Relaxed structures from a DFT study of Ga on Al's site at the Al core of the 90° Shockley partial in AlSb (F-43m)

They can include metastable forms and reference structures, such as a clean host or a free molecule. Learned potentials proposed many of the starting structures, and made any amorphous part.

The defect in the dipole's cell (Al287GaSb288, charge +2), relaxed in r2SCAN:
576
Lattice="21.3824 -21.4636 0.0156 23.9224 21.4636 -0.0279 0 0 17.4789" pbc="T T T"
Al 19.6 -13.847 0.007
Sb 11.96 -11.182 0.019
Sb 19.563 -11.167 0.009
Al 22.089 -10.277 0.007
Sb 22.125 -7.599 0.013
Sb 29.622 -7.615 0.004
Al 32.133 -6.751 0.027
Al 9.374 -6.7 0.013
Al 17.093 -6.691 0.003
Al 24.649 -6.7 0.008
Sb 32.192 -4.075 0.025
Sb 9.287 -4.013 0.014
Sb 17.22 -4.011 0
Sb 24.778 -4.021 0.01
Al 4.184 -3.128 0.005
Al 19.79 -3.124 0.007
Al 27.305 -3.115 0
Sb 20.146 -0.461 0.001
Sb 3.851 -0.45 0.027
Sb 23.029 3.124 0.005
Sb 38.591 3.088 0.008
Sb 15.659 3.253 0.034
Al 25.568 4.036 0.002
Al 18.15 4.087 0.027
Sb 33.328 6.645 0.034
Sb 18.212 6.741 0.022
Sb 25.69 6.711 0.004
Al 13.24 7.633 0.001
Al 20.715 7.62 0.01
Al 28.227 7.594 0.007
Al 35.872 7.571 -0.001
Sb 13.222 10.276 -0.002
Sb 20.734 10.286 0.01
Sb 28.267 10.277 0.001
Al 15.73 11.133 0.038
Al 23.237 11.188 -0.002
Al 30.8 11.163 0.012
Sb 23.195 13.865 -0.009
Sb 30.772 13.852 -0.007
Al 18.189 14.677 -0.007
Al 25.705 14.759 -0.014
Al 20.549 18.315 -0.024
Al 8.705 0.514 0.059
Al 33.304 3.942 0.089
Sb 15.696 13.789 0.079
Al 34.713 -3.279 0.216
Ga 15.037 0.687 0.38
Sb 35.246 -0.668 0.734
Al 12.771 0.684 1.529
Sb 37.893 -0.664 1.926
Al 13.268 -6.624 2.129
Sb 13.346 -3.918 2.05
Sb 31.337 -0.503 2.133
Al 26.464 0.463 2.112
Al 42.809 0.479 2.129
Sb 11.973 3.191 2.107
Al 9.475 7.659 2.141
Sb 23.958 21.005 2.127
Sb 18.495 -18.32 2.182
Al 21.007 -17.416 2.183
Sb 20.876 -14.745 2.185
Sb 28.371 -14.71 2.168
Al 15.755 -13.889 2.192
Al 23.387 -13.851 2.183
Sb 15.751 -11.185 2.188
Sb 23.345 -11.178 2.187
Sb 30.831 -11.16 2.177
Al 18.29 -10.277 2.196
Al 25.852 -10.274 2.188
Al 33.352 -10.345 2.194
Al 10.696 -10.248 2.208
Sb 33.338 -7.702 2.194
Sb 18.33 -7.587 2.205
Sb 25.88 -7.603 2.191
Sb 10.711 -7.532 2.197
Al 20.875 -6.701 2.198
Al 28.392 -6.72 2.186
Sb 5.498 -4.001 2.198
Sb 21.005 -4.02 2.207
Sb 28.489 -4.044 2.185
Al 38.259 -3.305 2.189
Al 31 -3.178 2.205
Al 8.023 -3.054 2.229
Al 15.985 -3.061 2.171
Al 23.551 -3.113 2.191
Sb 23.899 -0.446 2.172
Al 5.114 0.468 2.219
Al 19.049 0.452 2.229
Sb 4.613 3.119 2.168
Sb 19.314 3.122 2.208
Sb 26.837 3.126 2.176
Al 37.184 3.893 2.19
Al 21.822 4.032 2.199
Al 29.416 3.995 2.183
Al 7.06 4.099 2.151
Al 14.421 4.178 2.178
Sb 37.136 6.611 2.175
Sb 21.935 6.705 2.195
Sb 29.506 6.684 2.185
Sb 14.467 6.812 2.203
Al 16.983 7.622 2.206
Al 24.448 7.614 2.19
Al 32.062 7.555 2.228
Sb 16.984 10.274 2.217
Sb 24.488 10.293 2.186
Sb 32.092 10.264 2.197
Al 19.481 11.166 2.195
Al 27.009 11.189 2.184
Sb 19.436 13.833 2.191
Sb 26.982 13.873 2.175
Al 21.927 14.743 2.177
Al 29.506 14.776 2.18
Sb 21.807 17.417 2.16
Al 24.294 18.331 2.152
Al 35.834 -6.853 2.306
Sb 16.553 -0.439 2.26
Sb 34.537 3.033 2.323
Sb 35.794 -4.203 2.43
Sb 7.72 -0.37 2.361
Al 33.786 0.455 2.659
Sb 12.826 -0.425 4.002
Al 38.908 0.457 4.224
Al 12.166 -3.02 4.277
Sb 3.776 -0.465 4.328
Sb 27.578 -0.457 4.339
Sb 41.497 -0.46 4.251
Al 1.25 0.466 4.326
Al 30.087 0.459 4.261
Sb 15.575 3.119 4.335
Sb 8.255 3.263 4.347
Al 41.11 4.033 4.333
Al 10.742 4.146 4.296
Sb 10.73 6.795 4.304
Sb 25.562 17.418 4.339
Al 20.549 18.336 4.337
Sb 22.256 -18.332 4.368
Al 24.75 -17.424 4.368
Sb 17.07 -14.753 4.371
Sb 24.63 -14.756 4.369
Al 19.599 -13.855 4.369
Al 27.124 -13.852 4.366
Sb 11.963 -11.194 4.384
Sb 19.566 -11.176 4.374
Sb 27.076 -11.19 4.371
Al 22.091 -10.283 4.373
Al 29.578 -10.313 4.364
Al 14.489 -10.24 4.367
Sb 29.573 -7.664 4.373
Sb 22.127 -7.606 4.377
Sb 14.511 -7.529 4.35
Al 32.093 -6.888 4.379
Al 17.072 -6.659 4.389
Al 24.648 -6.702 4.375
Al 9.451 -6.559 4.382
Sb 32.087 -4.255 4.367
Sb 39.486 -4.101 4.401
Sb 17.17 -3.968 4.407
Sb 24.771 -4.027 4.373
Sb 9.485 -3.82 4.379
Al 4.142 -3.137 4.365
Al 19.762 -3.107 4.393
Al 27.294 -3.129 4.368
Al 15.321 0.434 4.441
Al 22.707 0.457 4.399
Sb 23.05 3.122 4.38
Sb 30.664 3.09 4.395
Sb 38.568 3.115 4.354
Al 18.077 4.018 4.382
Al 25.587 4.032 4.365
Sb 33.324 6.634 4.44
Sb 18.181 6.689 4.387
Sb 25.708 6.713 4.368
Al 20.688 7.587 4.377
Al 28.243 7.609 4.366
Al 35.873 7.556 4.369
Al 13.226 7.66 4.381
Sb 13.214 10.303 4.382
Sb 20.718 10.258 4.374
Sb 28.293 10.3 4.363
Al 15.735 11.117 4.409
Al 23.221 11.17 4.37
Al 30.829 11.212 4.371
Sb 15.715 13.763 4.449
Sb 23.18 13.846 4.362
Sb 30.84 13.921 4.356
Al 18.189 14.695 4.385
Al 25.687 14.743 4.355
Sb 20.147 -0.447 4.467
Al 33.29 3.928 4.509
Al 34.508 -3.302 4.608
Al 8.842 0.674 4.648
Sb 34.003 -0.682 5.146
Al 11.188 0.669 5.775
Sb 31.345 -0.672 6.313
Al 42.765 0.463 6.445
Sb 11.929 3.173 6.442
Sb 18.464 -18.332 6.549
Sb 15.771 -11.151 6.55
Sb 30.833 -11.167 6.546
Sb 5.461 -4.042 6.538
Al 30.953 -3.302 6.541
Al 7.97 -3.079 6.53
Sb 37.906 -0.51 6.463
Sb 4.6 3.131 6.539
Al 7.06 4.102 6.544
Al 14.422 4.051 6.523
Sb 14.447 6.715 6.542
Al 9.48 7.644 6.497
Al 27.002 11.167 6.547
Sb 26.965 13.848 6.537
Al 21.921 14.743 6.543
Al 29.487 14.743 6.532
Sb 21.799 17.421 6.526
Al 24.287 18.333 6.52
Sb 23.939 21.009 6.471
Al 20.982 -17.427 6.551
Sb 20.861 -14.753 6.559
Sb 28.366 -14.707 6.563
Al 23.374 -13.86 6.555
Al 15.8 -13.841 6.558
Sb 23.332 -11.186 6.561
Al 10.696 -10.253 6.566
Al 18.309 -10.266 6.559
Al 25.84 -10.288 6.556
Al 33.343 -10.318 6.58
Sb 33.334 -7.672 6.589
Sb 18.345 -7.585 6.561
Sb 25.86 -7.621 6.563
Sb 10.709 -7.538 6.559
Al 28.373 -6.759 6.563
Al 35.842 -6.845 6.643
Al 20.887 -6.701 6.564
Al 13.256 -6.609 6.551
Sb 28.439 -4.095 6.562
Sb 21.017 -4.025 6.567
Sb 13.313 -3.898 6.551
Al 38.223 -3.191 6.563
Al 23.562 -3.118 6.564
Al 15.927 -3.042 6.615
Sb 7.363 -0.455 6.562
Sb 23.915 -0.454 6.582
Al 4.88 0.458 6.552
Al 18.843 0.454 6.643
Al 26.444 0.479 6.55
Sb 19.283 3.11 6.569
Sb 26.818 3.139 6.562
Al 21.806 4.015 6.559
Al 29.381 4.027 6.555
Al 37.283 4.015 6.576
Sb 21.926 6.692 6.56
Sb 29.494 6.707 6.559
Sb 37.196 6.699 6.552
Al 16.953 7.587 6.57
Al 24.444 7.597 6.553
Al 32.044 7.586 6.595
Sb 16.97 10.246 6.59
Sb 24.481 10.275 6.552
Sb 32.086 10.284 6.562
Al 19.473 11.136 6.559
Sb 19.44 13.8 6.555
Sb 35.808 -4.194 6.718
Sb 34.744 3.085 6.698
Sb 16.236 -0.373 6.799
Al 35.475 0.5 7.019
Sb 11.136 -0.435 8.287
Al 11.79 -3.039 8.628
Al 39.155 0.446 8.598
Al 30.35 0.455 8.617
Al 10.747 4.139 8.607
Sb 22.245 -18.336 8.737
Al 24.739 -17.424 8.73
Sb 24.634 -14.751 8.74
Sb 17.073 -14.745 8.747
Al 19.599 -13.847 8.747
Al 27.12 -13.813 8.733
Sb 19.563 -11.166 8.75
Sb 27.093 -11.153 8.743
Al 14.495 -10.26 8.74
Al 22.089 -10.277 8.747
Al 29.606 -10.285 8.736
Sb 14.534 -7.561 8.72
Sb 29.623 -7.618 8.748
Al 9.368 -6.696 8.741
Al 24.649 -6.7 8.75
Sb 39.477 -4.129 8.722
Sb 9.277 -4.012 8.723
Al 4.155 -3.144 8.727
Al 27.305 -3.115 8.742
Sb 3.728 -0.477 8.749
Sb 27.755 -0.455 8.669
Sb 41.662 -0.469 8.674
Al 1.19 0.454 8.726
Al 8.651 0.464 8.669
Al 22.671 0.459 8.748
Sb 8.313 3.138 8.69
Sb 30.698 3.111 8.712
Sb 38.591 3.086 8.748
Sb 15.647 3.26 8.743
Al 25.565 4.033 8.746
Al 41.113 4.04 8.723
Sb 25.688 6.708 8.745
Sb 10.72 6.78 8.677
Al 13.23 7.618 8.718
Al 20.71 7.614 8.746
Al 28.225 7.591 8.747
Al 35.873 7.571 8.737
Sb 13.219 10.264 8.73
Sb 20.727 10.28 8.749
Sb 28.264 10.272 8.739
Al 23.231 11.18 8.736
Al 30.798 11.159 8.749
Sb 30.768 13.846 8.725
Sb 23.183 13.855 8.729
Al 18.187 14.674 8.731
Al 25.692 14.745 8.721
Sb 25.568 17.422 8.707
Al 20.547 18.313 8.716
Sb 11.96 -11.182 8.756
Sb 22.124 -7.598 8.754
Al 32.134 -6.752 8.767
Al 17.091 -6.691 8.752
Sb 32.193 -4.076 8.765
Sb 17.215 -4.011 8.756
Sb 24.777 -4.021 8.752
Al 19.785 -3.126 8.758
Sb 20.132 -0.462 8.781
Sb 23.025 3.121 8.752
Al 33.305 3.942 8.828
Al 18.142 4.084 8.753
Sb 33.329 6.646 8.772
Sb 18.206 6.737 8.755
Al 15.725 11.127 8.773
Sb 15.694 13.784 8.817
Al 34.715 -3.279 8.955
Al 15.109 0.674 9.07
Sb 35.25 -0.669 9.473
Al 12.714 0.726 10.083
Sb 37.896 -0.666 10.667
Sb 13.299 -3.87 10.784
Sb 11.974 3.218 10.759
Al 7.065 4.089 10.834
Sb 18.491 -18.322 10.926
Al 21.001 -17.417 10.926
Sb 20.874 -14.745 10.928
Sb 28.37 -14.719 10.905
Al 15.755 -13.889 10.932
Al 23.383 -13.85 10.924
Sb 15.75 -11.186 10.928
Sb 23.344 -11.178 10.928
Sb 30.835 -11.185 10.918
Al 33.351 -10.354 10.927
Al 10.695 -10.251 10.943
Al 18.29 -10.278 10.937
Al 25.852 -10.275 10.929
Sb 33.338 -7.709 10.932
Sb 18.33 -7.588 10.95
Sb 25.881 -7.604 10.931
Sb 10.708 -7.536 10.924
Al 20.875 -6.703 10.941
Al 28.393 -6.722 10.927
Al 13.252 -6.593 10.87
Sb 5.457 -4.039 10.926
Sb 28.492 -4.046 10.925
Al 38.259 -3.308 10.929
Al 7.989 -3.152 10.941
Al 31.002 -3.178 10.944
Al 15.953 -3.077 10.923
Al 23.551 -3.114 10.934
Sb 7.554 -0.479 10.897
Sb 31.341 -0.504 10.87
Sb 23.899 -0.448 10.923
Al 4.974 0.459 10.907
Al 26.464 0.463 10.856
Al 42.796 0.475 10.884
Sb 4.609 3.124 10.9
Sb 19.289 3.117 10.946
Sb 26.836 3.125 10.918
Al 37.185 3.892 10.931
Al 21.806 4.024 10.94
Al 29.416 3.994 10.923
Al 14.421 4.188 10.889
Sb 37.136 6.611 10.915
Sb 21.925 6.697 10.933
Sb 29.505 6.682 10.925
Sb 14.463 6.819 10.929
Al 9.484 7.629 10.868
Al 16.981 7.622 10.94
Al 24.44 7.605 10.929
Sb 24.478 10.282 10.925
Sb 32.091 10.261 10.934
Al 19.479 11.164 10.934
Al 26.999 11.174 10.922
Sb 19.432 13.83 10.931
Sb 26.964 13.854 10.911
Al 21.923 14.739 10.917
Al 29.488 14.743 10.911
Sb 21.801 17.413 10.902
Al 24.288 18.325 10.893
Sb 23.938 20.999 10.896
Al 35.833 -6.857 11.044
Sb 21.006 -4.022 10.953
Al 18.991 0.451 11.001
Al 32.062 7.553 10.967
Sb 16.981 10.273 10.954
Sb 16.468 -0.446 11.061
Sb 34.538 3.034 11.063
Sb 35.794 -4.206 11.169
Al 33.789 0.454 11.397
Sb 12.511 -0.363 12.698
Al 12.101 -3.027 13.029
Sb 41.493 -0.462 13.006
Al 30.093 0.459 12.999
Al 38.905 0.456 12.969
Al 10.822 4.097 12.98
Sb 10.73 6.753 13.049
Sb 22.263 -18.334 13.109
Al 24.755 -17.423 13.105
Sb 17.069 -14.755 13.11
Sb 24.631 -14.757 13.109
Al 19.598 -13.857 13.111
Al 27.125 -13.857 13.102
Sb 11.961 -11.193 13.122
Sb 19.566 -11.179 13.114
Sb 27.08 -11.195 13.11
Al 22.091 -10.286 13.113
Al 29.583 -10.324 13.102
Al 14.486 -10.237 13.102
Sb 29.575 -7.673 13.111
Sb 22.13 -7.61 13.117
Sb 14.506 -7.523 13.08
Al 32.095 -6.892 13.117
Al 17.07 -6.659 13.133
Al 24.649 -6.704 13.114
Al 9.439 -6.604 13.113
Sb 32.088 -4.258 13.106
Sb 39.485 -4.103 13.142
Sb 24.775 -4.03 13.112
Sb 9.456 -3.869 13.099
Al 4.144 -3.153 13.106
Al 19.755 -3.107 13.134
Al 27.297 -3.129 13.106
Sb 3.789 -0.475 13.095
Sb 27.586 -0.458 13.076
Al 1.254 0.464 13.085
Al 22.692 0.456 13.142
Al 8.259 0.694 13.112
Sb 15.536 3.134 13.071
Sb 23.04 3.121 13.119
Sb 30.666 3.09 13.134
Sb 38.566 3.114 13.096
Sb 8.292 3.299 13.074
Al 18.061 4.013 13.122
Al 25.58 4.029 13.105
Al 41.109 4.031 13.075
Sb 18.171 6.686 13.125
Sb 25.702 6.71 13.108
Al 13.226 7.65 13.112
Al 20.682 7.583 13.116
Al 28.239 7.603 13.105
Al 35.873 7.557 13.108
Sb 13.208 10.294 13.119
Sb 20.715 10.255 13.113
Sb 28.287 10.293 13.102
Al 15.732 11.111 13.147
Al 23.219 11.166 13.11
Al 30.823 11.198 13.11
Sb 23.178 13.843 13.102
Sb 30.824 13.904 13.093
Al 18.187 14.692 13.126
Al 25.686 14.738 13.095
Sb 25.56 17.415 13.081
Al 20.548 18.334 13.08
Sb 17.161 -3.967 13.152
Sb 20.122 -0.445 13.218
Al 15.154 0.464 13.196
Al 33.291 3.929 13.248
Sb 33.324 6.634 13.179
Sb 15.712 13.758 13.189
Al 34.509 -3.305 13.347
Sb 34.004 -0.684 13.883
Al 11.909 0.712 15.008
Sb 31.347 -0.673 15.052
Sb 37.9 -0.512 15.205
Al 42.777 0.464 15.193
Sb 11.971 3.307 15.242
Al 9.493 7.63 15.246
Sb 23.959 21.013 15.232
Sb 18.469 -18.332 15.29
Al 20.988 -17.429 15.292
Sb 20.863 -14.755 15.299
Sb 28.376 -14.709 15.299
Al 23.376 -13.862 15.298
Al 15.798 -13.842 15.295
Sb 15.77 -11.153 15.283
Sb 23.333 -11.189 15.301
Sb 30.839 -11.179 15.285
Al 10.695 -10.258 15.307
Al 18.309 -10.27 15.297
Al 25.841 -10.29 15.293
Al 33.346 -10.322 15.321
Sb 33.334 -7.675 15.328
Sb 18.348 -7.59 15.297
Sb 25.861 -7.623 15.301
Sb 10.704 -7.543 15.301
Al 28.374 -6.76 15.298
Al 20.889 -6.704 15.3
Al 13.253 -6.621 15.284
Sb 28.441 -4.096 15.299
Sb 5.471 -4.037 15.285
Sb 21.021 -4.029 15.299
Sb 13.307 -3.904 15.274
Al 30.954 -3.303 15.279
Al 38.221 -3.192 15.304
Al 8.003 -3.148 15.27
Al 23.565 -3.12 15.299
Sb 7.545 -0.471 15.344
Sb 23.924 -0.457 15.309
Al 4.975 0.467 15.276
Al 26.45 0.479 15.283
Sb 4.622 3.131 15.273
Sb 19.268 3.112 15.31
Sb 26.819 3.139 15.298
Al 21.797 4.015 15.297
Al 29.381 4.026 15.293
Al 37.281 4.016 15.316
Al 7.077 4.102 15.314
Al 14.504 4.117 15.296
Sb 21.922 6.693 15.3
Sb 29.493 6.707 15.299
Sb 37.194 6.699 15.292
Sb 14.462 6.764 15.291
Al 16.975 7.607 15.314
Al 24.442 7.598 15.292
Al 32.044 7.584 15.335
Sb 16.978 10.262 15.331
Sb 24.482 10.277 15.292
Sb 32.084 10.282 15.304
Al 19.482 11.145 15.3
Al 27.004 11.17 15.288
Sb 19.446 13.807 15.295
Sb 26.97 13.853 15.278
Al 21.927 14.748 15.285
Al 29.495 14.742 15.276
Sb 21.807 17.426 15.268
Al 24.297 18.336 15.266
Al 35.842 -6.847 15.383
Al 15.915 -3.025 15.355
Al 18.789 0.463 15.379
Sb 34.743 3.085 15.438
Sb 35.807 -4.196 15.458
Sb 16.14 -0.341 15.548
Al 35.471 0.5 15.76
Sb 11.185 -0.495 17.234
Al 39.152 0.447 17.335
Sb 14.539 -7.573 17.449
Al 11.831 -3.127 17.397
Sb 27.757 -0.455 17.405
Sb 41.658 -0.468 17.411
Al 30.351 0.454 17.355
Sb 10.729 6.798 17.439
Sb 25.591 17.438 17.449
Sb 22.261 -18.336 17.473
Al 24.755 -17.429 17.48
Sb 24.641 -14.756 17.478
Sb 17.072 -14.744 17.485
Al 27.124 -13.814 17.478
Sb 27.095 -11.154 17.478
Al 14.498 -10.269 17.474
Al 29.605 -10.28 17.469
Sb 39.478 -4.127 17.461
Al 1.269 0.46 17.459
Al 22.681 0.461 17.466
Sb 30.697 3.11 17.451
Sb 8.329 3.169 17.465
Al 41.114 4.041 17.461
Al 10.767 4.16 17.462
